First-principles data

## a-MoO3 surface (4.1 OH nm⁻²) representing the native oxide of molybdenum, MoCl5 adsorbed on a full inhibitor layer of (dimethylamino)trimethylsilane (bound by SiMe3(NMe2) + H* → SiC3H9* + C2H7N; 2.7 per nm²), 1.46 nm² cell
transition-state theory on optB88-vdW//r2SCAN+rVV10 results
remark: not checked against measurements; a surface atom is drawn up, over an unknown barrier; one patch of a glass that a learned potential made; with estimated vibrations
log10 of the rate coefficient for molecular desorption in s⁻¹ at 250 °C: 10.5
log10 of the rate coefficient for molecular desorption in s⁻¹ at 400 °C: 12.0
log10 of the rate coefficient for molecular desorption in s⁻¹ at 550 °C: 13.0

## bare Cu(111) slab, reaction [C4H9S]* + HfI4 → I* + [C4H9S]HfI3 at a full inhibitor layer of butanethiol (bound by BuSH → C4H9S* + ½ H2; 6.1 per nm²), less one molecule per cell,, 1.48 nm² cell, gas at 10 Pa
transition-state theory on optB88-vdW//r2SCAN+rVV10 results
remark: not checked against measurements; from a constrained structure, not a true saddle; with estimated vibrations
base-10 logarithm of the unimolecular rate constant from the adsorbed state in s⁻¹ at 250 °C: -3.6
log10 of the reaction probability per surface collision at 250 °C: -14.6

## OH-terminated amorphous SiO2 (4.1 OH nm⁻²), reaction Si(OH)(OtBu)3 → C12H27O4Si* + H* (by O-H scission; Si(OH)(OtBu)3 = tris(tert-butoxy)(hydroxy)silane) at a full inhibitor layer of (dimethylamino)trimethylsilane (bound by SiMe3(NMe2) + H* → SiC3H9* + C2H7N; 2.8 per nm²), less one molecule per cell,, 1.45 nm² cell, gas at 10 Pa
transition-state theory on HSE06-D3(BJ)//r2SCAN+rVV10 results
remark: not checked against measurements; one patch of a glass that a learned potential made; the slab has a lower form; with estimated vibrations
base-10 logarithm of the unimolecular rate constant from the adsorbed state in s⁻¹ at 250 °C: -4.7

## TiN(111) with θ(O) = 1 at the next N sites and θ(H) = 1/3 on top of the O, bis(ethylcyclopentadienyl)ruthenium adsorbed on a full inhibitor layer of 3-hexyne (bound by hexyne + H* → C6H11*; 3.1 per nm²), 1.62 nm² cell
rev-vdW-DF2//r2SCAN+rVV10 results
remark: not checked against measurements
molecular E_ads, negative for exothermic adsorption: -0.58 eV

## OH-terminated amorphous HfO2 (6.7 OH nm⁻²), trichloro(cyclopentadienyl)hafnium adsorbed on a full inhibitor layer of butanethiol (bound by BuSH + OH* → C4H9S* + H2O; 3.3 per nm²), less one molecule per cell,, 1.19 nm² cell
transition-state theory on optB88-vdW//r2SCAN+rVV10 results
remark: not checked against measurements; one patch of a glass that a learned potential made; with estimated vibrations
Arrhenius Ea for molecular desorption at 250 °C: 1.58 eV
log10 of the rate coefficient for molecular desorption in s⁻¹ at 150 °C: -0.4
log10 of the rate coefficient for molecular desorption in s⁻¹ at 250 °C: 3.2
log10 of the rate coefficient for molecular desorption in s⁻¹ at 350 °C: 5.7

## bare cubic TaN(100), distorted, reaction Hf(NMe2)4 → Hf(NMe2)3* + NMe2* (Hf(NMe2)4 = tetrakis(dimethylamido)hafnium), 1.54 nm² cell, gas at 10 Pa
transition-state theory on rev-vdW-DF2//r2SCAN+rVV10 results
remark: this method missed its lab check on sticking probabilities; a structure isn't fully relaxed; includes a rearrangement of the surface; its electronic state is in doubt; the ideal slab's distortion is peculiar to this cell; with estimated vibrations
base-10 logarithm of the unimolecular rate constant from the adsorbed state in s⁻¹ at 250 °C: 4.4

## a-WO3 surface (4.1 OH nm⁻²) representing the native oxide of tungsten, reaction Mo(NMe2)4 → Mo(NMe2)3* + NMe2* (Mo(NMe2)4 = tetrakis(dimethylamido)molybdenum), 1.46 nm² cell, gas at 10 Pa
transition-state theory on optB88-vdW//r2SCAN+rVV10 results
remark: r2SCAN+rVV10 missed its lab check on sticking probabilities; from a constrained structure, not a true saddle; its electronic state is in doubt; one patch of a glass that a learned potential made; with estimated vibrations
base-10 logarithm of the unimolecular rate constant from the adsorbed state in s⁻¹ at 250 °C: 10.2

## bare W(110) slab, reaction HfCp(NMe2)3 → C11H22HfN3* + H* (by C-H scission; HfCp(NMe2)3 = (cyclopentadienyl)tris(dimethylamido)hafnium) at a full inhibitor layer of butanethiol (bound by BuSH → C4H9S* + ½ H2; 6.1 per nm²), less one molecule per cell,, 1.48 nm² cell, gas at 10 Pa
transition-state theory on optB88-vdW//r2SCAN+rVV10 results
remark: not checked against measurements; from a constrained structure, not a true saddle; the final products' energy is unknown; the reference layer relaxed to a lower form; with estimated vibrations
log10 of the site-normalized net reaction rate in s⁻¹ at 150 °C, with competing channels neglected: -59.3
log10 of the site-normalized net reaction rate in s⁻¹ at 250 °C, with competing channels neglected: -49.4
log10 of the site-normalized net reaction rate in s⁻¹ at 350 °C, with competing channels neglected: -42.6

## bare Mo(110) slab, inhibitor layer of (dimethylamino)dimethyl(3,3,3-trifluoropropyl)silane (bound by SiMe2(C2H4CF3)(NMe2) → SiC7H15NF3* + ½ H2), 1.54 nm² cell
optB88-vdW//r2SCAN+rVV10 results
remark: r2SCAN+rVV10 missed its lab check on layers' densities and losses
ΔE per molecule added, θ = 0 → 0.7 nm⁻²: -1.52 eV

## bare Mo(110) versus chlorinated monoclinic HfO2(-111), with 2.3 terminal Cl and 6.9 bridging Cl per nm², initial uptake of bis(ethylbenzene)molybdenum with no inhibitor, precursor at 10 Pa
transition-state theory on rev-vdW-DF2//r2SCAN+rVV10 (no better than guessing on published processes) results
remark: this method missed its lab check on sticking probabilities; first steps on ideal surfaces, not a film's selectivity; this approach missed its lab check on selectivity; uptake on Mo(110) may be too high; uptake on chlorinated HfO2 may be too low
lg of the Mo(110)/chlorinated HfO2 uptake rate ratio at 150 °C: 16.6
lg of the Mo(110)/chlorinated HfO2 uptake rate ratio at 250 °C: 14.3
lg of the Mo(110)/chlorinated HfO2 uptake rate ratio at 350 °C: 12.7

## bare Ru(0001), reaction RuO4 → RuO3* + O* at a full inhibitor layer of benzenethiol (bound by PhSH → C6H5S* + ½ H2; 1.9 per nm²), 1.57 nm² cell
optB88-vdW//r2SCAN+rVV10 results
remark: not checked against measurements; an unconfirmed saddle; its electronic state is in doubt; the inhibitors move aside, over an unknown barrier
transition-state energy relative to the separated reactants: -3.43 eV
transition-state energy difference between the inhibited and uninhibited surfaces (inhibited − uninhibited, each at its best site): 1.13 eV

## Si(100)-(2×1), with one OH and one H on each dimer, and every OH on the same side of the row, reaction O-H* + MoCl5 → O-MoCl4* + HCl at a full inhibitor layer of (dimethylamino)trimethylsilane (bound by SiMe3(NMe2) + H* → SiC3H9* + C2H7N; 3.4 per nm²), less one molecule per cell,, 1.18 nm² cell, gas at 10 Pa
transition-state theory on rev-vdW-DF2//r2SCAN+rVV10 results
remark: not checked against measurements; an electron may have moved between the precursor and the surface; its electronic state is in doubt; with estimated vibrations
log10 of the site-normalized net reaction rate in s⁻¹ at 250 °C, with competing channels neglected: -4.9
log10 of the site-normalized net reaction rate in s⁻¹ at 400 °C, with competing channels neglected: -4.2
log10 of the site-normalized net reaction rate in s⁻¹ at 550 °C, with competing channels neglected: -3.6

## bare Ir(111) slab, reaction HfCl4 → HfCl3* + Cl* at a full inhibitor layer of butanethiol (bound by BuSH → C4H9S* + ½ H2; 5.7 per nm²), less one molecule per cell,, 1.59 nm² cell, gas at 10 Pa
transition-state theory on optB88-vdW//r2SCAN+rVV10 results
remark: not checked against measurements; with estimated vibrations
Arrhenius activation energy at 250 °C, relative to the adsorbed state: 1.35 eV
base-10 logarithm of the unimolecular rate constant from the adsorbed state in s⁻¹ at 250 °C: 0.1
base-10 logarithm of the reverse rate coefficient in s⁻¹ at 250 °C: 3.8
log10 of the forward rate per site in s⁻¹ at 250 °C, ignoring the reverse reaction: -5.8

## clean (111) face of CoSi2 exposing a Si-Co-Si triple layer, inhibitor layer of aniline (bound by aniline → C6H6N* + H*), 1.10 nm² cell
r2SCAN+rVV10 results
remark: this method missed its lab check on layers' densities and losses
ΔE per molecule added, θ = 0 → 0.9 nm⁻²: -1.84 eV

## 4H-SiC(0001):H (one Si–H bond per topmost Si), methoxo(methyl)bis(methylcyclopentadienyl)hafnium adsorbed, 0.98 nm² cell
transition-state theory on ωB97M-V//r2SCAN+rVV10 results
remark: not checked against measurements; on the hexagonally stacked one of this polytype's two terraces
log10 of the rate coefficient for molecular desorption in s⁻¹ at 150 °C: 9.9
log10 of the rate coefficient for molecular desorption in s⁻¹ at 250 °C: 11.5
log10 of the rate coefficient for molecular desorption in s⁻¹ at 350 °C: 12.5

## wurtzite CoO(0001) with 5.7 bridging OH per nm² (a model of cobalt's native oxide), reaction O-[C6H11]* + HfCl4 → O-HfCl3* + [C6H11]Cl* at a full inhibitor layer of 3-hexyne (bound by hexyne + H* → C6H11*; 2.8 per nm²), less one molecule per cell,, 1.40 nm² cell
r2SCAN+rVV10 results
remark: not checked against measurements; an unconfirmed saddle
transition-state energy relative to the separated reactants: -0.09 eV
reaction barrier from the adsorbed state: 2.98 eV

## amorphous Si3N4, surface groups: 4.3 NH2/nm² + 4.3 NH/nm², (cyclopentadienyl)tris(dimethylamido)hafnium adsorbed, 1.16 nm² cell
transition-state theory on HSE06-D3(BJ)//r2SCAN+rVV10 results
remark: not checked against measurements; a lower, reacted state exists; one patch of a glass that a learned potential made; the slab has a lower form
Arrhenius Ea for molecular desorption at 250 °C: 1.10 eV
log10 of the rate coefficient for molecular desorption in s⁻¹ at 150 °C: 6.1
log10 of the rate coefficient for molecular desorption in s⁻¹ at 250 °C: 8.6
log10 of the rate coefficient for molecular desorption in s⁻¹ at 350 °C: 10.3
log10 of the rate coefficient for molecular desorption in s⁻¹ at 450 °C: 11.5

## Ge(100)-(2×1), with one H on each dimer atom, reaction Ge-H* + MoOCl4 → Ge-MoOCl3* + HCl, 1.28 nm² cell
r2SCAN+rVV10 results
H–Cl separation at the saddle point for the bond that forms: 1.58 Å
Mo–Ge separation at the saddle point for the bond that forms: 2.88 Å
Ge–H separation at the saddle point for the bond that breaks: 1.85 Å
lower limit of the transition-state imaginary frequency: 104 cm^-1

## bare Rh(111), reaction [C4H9S]* + HfCl4 → Cl* + [C4H9S]HfCl3 at a full inhibitor layer of butanethiol (bound by BuSH → C4H9S* + ½ H2; 7.0 per nm²), 0.99 nm² cell
rev-vdW-DF2//r2SCAN+rVV10 results
remark: not checked against measurements; an inhibitor lifts off the surface, over an unknown barrier; from a constrained structure, not a true saddle; its electronic state is in doubt; r2SCAN+rVV10's magnetism here may be an artefact
transition-state energy relative to the separated reactants: 3.55 eV
reaction barrier from the adsorbed state: 3.77 eV

## (3 OH + 1 H2O) per 4 top Ga atoms on GaN(0001), tricarbonyl(trimethylenemethane)ruthenium adsorbed, 1.05 nm² cell
transition-state theory on r2SCAN+rVV10 results
remark: not checked against measurements; the polar slab has an unscreened field; the slab has a lower form
Arrhenius Ea for molecular desorption at 250 °C: 0.42 eV
log10 of the prefactor of molecular desorption in s⁻¹ at 250 °C: 17.0
log10 of the rate coefficient for molecular desorption in s⁻¹ at 150 °C: 11.9
log10 of the rate coefficient for molecular desorption in s⁻¹ at 250 °C: 12.9

## OH-terminated amorphous Al2O3 (7.2 OH nm⁻²), reaction O-[C4H11Si]* + MoO2Cl2 → O-MoOCl2(O[C4H11Si])* at a full inhibitor layer of butylsilane (bound by SiH3(nBu) + H* → SiC4H11* + H2; 2.7 per nm²), less one molecule per cell,, 1.11 nm² cell, gas at 10 Pa
transition-state theory on ωB97M-V//r2SCAN+rVV10 results
remark: not checked against measurements; an unconfirmed saddle; one patch of a glass that a learned potential made; the product can fall back, so it assumes a further step that takes 1 s; the slab has a lower form; the top may be a constrained point on the way into the layer; with estimated vibrations
log10 of the site-normalized net reaction rate in s⁻¹ at 250 °C, with competing channels neglected: -4.3
log10 of the site-normalized net reaction rate in s⁻¹ at 400 °C, with competing channels neglected: -6.6
log10 of the site-normalized net reaction rate in s⁻¹ at 550 °C, with competing channels neglected: -8.0

## amorphous TiO2 with 4.1 OH per nm² after the reaction O-H* + MoO2(acac)2 → O-MoO2(acac)* + Hacac, H2 adsorbed, 1.46 nm² cell
r2SCAN+rVV10 results
remark: one patch of a glass that a learned potential made; the precursor's own reaction is doubtful
shortest distance from the molecule's H to the surface's Ti: 2.63 Å
total Bader charge of the adsorbed molecule: 0.01 e

## H-terminated Si0.5Ge0.5(100)-(2×1) (one H per dimer atom), reaction Si-H* + HfCp(NMe2)3 → Si-Hf(C5H5)(NMe2)2* + HNMe2 (HfCp(NMe2)3 = (cyclopentadienyl)tris(dimethylamido)hafnium), 1.22 nm² cell
optB88-vdW//r2SCAN+rVV10 results
remark: r2SCAN+rVV10 missed its lab check on barriers; one random arrangement of the alloy
reaction barrier from the adsorbed state: 0.61 eV
transition-state energy relative to the separated reactants: -0.25 eV

## clean C54-TiSi2(001), reaction C6H9* + H2 → hexyne + H* at a full inhibitor layer of 3-hexyne (bound by hexyne → C6H9* + H*; 2.6 per nm²), 1.57 nm² cell, gas at 10 Pa
transition-state theory on r2SCAN+rVV10 results
remark: this method missed its lab check on layers' densities and losses; other bonds change too; the slab has a lower form
log10 of the site-normalized net reaction rate in s⁻¹ at 150 °C, with competing channels neglected: -12.7
log10 of the site-normalized net reaction rate in s⁻¹ at 250 °C, with competing channels neglected: -8.5
log10 of the site-normalized net reaction rate in s⁻¹ at 350 °C, with competing channels neglected: -5.7
log10 of the site-normalized net reaction rate in s⁻¹ at 450 °C, with competing channels neglected: -3.7